First-principles data

DFT-PBEsol gives Ag2CoSiTe4 [I-42m] ((001) biaxial strain, ε = +1.6%) a volume of 28 Å³/atom.
AM05 gives BaRh3Sn2 [P6/mmm] a volume of 20 Å³/atom.